Simulation summary

r²SCAN predicts that an O atom (bonded to 2 In, 1 Ga and 1 Zn; to 1 In, 1 Ga and 1 Zn without the defect; 2.92 Å from the defect) at an O vacancy holding two H (charge 0; as two H on metals; the missing O was bonded to 1 In, 1 Ga and 1 Zn; nearest metals Ga at 1.8 Å, Zn at 1.9 Å, In at 2.2 Å, Ga at 3.2 Å and Ga at 3.5 Å) in amorphous In-Ga-Zn oxide (In:Ga:Zn = 3:2:1) (remark: not checked against measurements; a learned potential made the glass; with the core hole its sign may differ) has an initial-state O 1s binding-energy shift (relative to its element's mean in the defect-free film) of 0.55 eV and an initial-state O 1s binding-energy shift (relative to the same atom without the defect) of 0.15 eV.